a single Mg adatom at an A step (with a square microfacet) of Pt(111) by transition-state theory on RPBE with PBEsol's prefactor (remark: the same calculation in r2SCAN+rVV10 missed its lab check on barriers) -> step-down hop rate per path at 25 °C 8.6e+06 s⁻¹, step-down hop rate per path at 100 °C 1.1e+08 s⁻¹, step-down hop rate per path at 250 °C 2.2e+09 s⁻¹, step-down hop rate per path at 400 °C 1.1e+10 s⁻¹
isolated Sb adatom at the A step of stepped Cu(111) (square microfacet) by transition-state theory on r²SCAN+rVV10 (remark: this method missed its lab check on barriers) -> step-down hop rate per path at 25 °C 7.3 s⁻¹, step-down hop rate per path at 100 °C 1300 s⁻¹, step-down hop rate per path at 250 °C 520000 s⁻¹, step-down hop rate per path at 400 °C 1.4e+07 s⁻¹